| Compound | Symmetry | Case | Functional | Remark | Result |
|---|---|---|---|---|---|
| α-quartz germanium(IV) oxide | P3_121 | F_O–H_i pair, charge +1, spin 1/2, about C1 symmetry, nucleus: O with 2 Ge at 1.74 to 1.76 Å, 3.24 Å from the atom with the most spin | DD-PBE0 on HSE06 geometries | this charge is never the stable one | isotropic ¹⁷O hyperfine constant A_iso -10.9 MHz; electron–nuclear dipolar coupling constant T for ¹⁷O (A∥ = A_iso + 2T) -2.14 MHz; quadrupolar coupling constant χ of oxygen-17 -7.55 MHz; atomic spin population (Voronoi partitioning) 0.019 electrons |
| a-In–Ga–Zn–O with cation ratio In:Ga:Zn = 5:1:6 | - | In atom (bonded to 6 O; to 5 O without the defect; 3.56 Å from the defect) at an O vacancy with one H 2.5 Å away (charge -1; as H on metal; the missing O was bonded to 3 In; the metals nearest to the vacant site are In at 1.9 Å, In at 2.2 Å, In at 2.4 Å, In at 2.5 Å and Ga at 3.6 Å) | DFT-r2SCAN | not checked against measurements; a learned potential made the glass; it may ionize in a larger cell; metals trap two of the electrons, and in HSE06 such forms are almost never as stable as charge +1; includes a lasting rearrangement of the glass; without the cell's charged background, about 0.2 eV higher per unit of positive charge; with the core hole its sign may differ | initial-state chemical shift of the In 1s binding energy from its mean in the defect-free film -0.23 eV; initial-state In 1s core-level binding energy shift relative to the same atom in the defect-free structure -0.42 eV |